Computed values

Q: What does GW (G₀W₀@HSE06) give for LaBaNO (space group Pmc2<sub>1</sub>, no. 26) (remark: doubtful: the step to a band edge, which was taken from another method's bands, may not hold here)?
A: The calculated widest gap near the Fermi level is 1.937 eV and the calculated gap between filled and empty levels is 1.937 eV.

Q: What does r2SCAN give for the (11-20) ordered In<sub>0.2</sub>Al<sub>0.8</sub>As<sub>0.2</sub>Sb<sub>0.8</sub> surface (space group R3m, no. 160) (thickness t = 8.7 Å)?
A: The surface energy is 0.55 J/m2.

Task: estimate the HSE06 result for the (110) surface of Y3CuO6 (space group P-1) (8.6 Å film).
Answer: ionization energy 6.44 eV

Task: estimate the PBEsol result for the (100) Au<sub>2</sub>CaSi<sub>2</sub> surface (space group I4/mmm, no. 139) (thickness t = 8.6 Å).
Answer: density of states within about 0.2 eV of the Fermi level 0.332 states/eV per atom

Task: estimate the HISS result for the (100) surface of Rh5Ge2Si (space group Pbam) (8.1 Å film).
Answer: density of states within about 0.2 eV of the Fermi level 0.508 states/eV per atom

Q: What does HSE06 give for Nb2WMo3 (space group Cmmm)?
A: The calculated band gap is 0.00 eV.

Q: What does PBEsol give for Co<sub>2</sub>MnV (space group Fm-3m, no. 225)?
A: The net moment is 1.42 μB/atom.

Task: estimate the r2SCAN result for a (100) film of BaMgAu2Zn (about 9 Å thick, with Cd for the outermost Au).
Answer: density of states within about 0.2 eV of the Fermi level 0.639 states/eV per atom

Q: What does AM05 give for substitutional Ni on the Fe site (Ni<sub>Fe</sub>) in ZnAuFe (space group P4/nmm, no. 129) (1 in every 8 substituted)?
A: The density of states within about 0.4 eV of the Fermi level is 0.582 states/eV per atom, the spin polarisation near the Fermi level is -33.58 %, the net spin moment of the cell is 16.5 μB and the largest spin moment on one atom is 2.397 μB.

Q: What does r2SCAN+rVV10 give for the (110) ordered Mg<sub>0.25</sub>Zn<sub>0.75</sub>O surface (space group Cmcm, no. 63) (thickness t = 11.0 Å)?
A: The ionization energy is 5.51 eV.

Task: estimate the PBEsol result for Zr2WSi2 (space group P4/mbm) (remark: doubtful).
Answer: elastic constant C11 349.7 GPa and elastic constant C12 119.0 GPa

Task: estimate the LDA result for a slab model of the (0001) surface of iron (thickness ~8 Å, Ni replacing the outermost Fe atoms).
Answer: work function 5.23 eV

Task: estimate the PBEsol result for PtCoFe (space group I4mm, no. 107).
Answer: lattice constant a 2.679 Å, lattice constant c 10.40 Å, density 13.78 g/cm³, mean distance to the nearest neighbour 2.496 Å and shortest distance between two atoms 2.427 Å

Q: What does PBEsol give for the (100) BaSrCdPBi surface (space group Cmc2<sub>1</sub>, no. 36) (thickness t = 9.2 Å)?
A: The calculated band gap is 0.37 eV.

Q: What does PBEsol+D3(BJ) give for the (100) InNa<sub>5</sub>O<sub>4</sub> surface (space group Pmmn, no. 59) (thickness t = 11.0 Å)?
A: The ionization energy is 3.56 eV.

Q: What does r2SCAN+rVV10 give for Tl<sub>2</sub>SeBr<sub>6</sub> (space group I4/m, no. 87)?
A: The mean electron mass is 0.51 m_e.